First-principles data

Crystal	Space group	Functional	Hole effective mass mh* harmonically averaged over directions [m_e]
ScBiOS2	Ima2	r2SCAN	1.497
NaPSe3	C2/m	PBEsol	0.484
SrScS2Cl	C2/m	PBEsol	0.691
NaLiBe2Sb2	P-3m1	TASK	0.308